baddeleyite (ZrO2), Al-for-Zr substitution next to a C-for-O substitution (Al_Zr–C_O), charge +2, spin 1/2, on the O site with 3 Zr at a mean 2.09 Å, about C1 symmetry, nucleus: Zr with 7 O at 2.03 to 2.36 Å, 3.41 Å from the atom with the most spin | HSE06 hybrid DFT (remark: the isotropic part is numerically unsure by about 3 MHz; the isotropic part lacks core polarization) | isotropic component of the ⁹¹Zr hyperfine tensor -6.49 MHz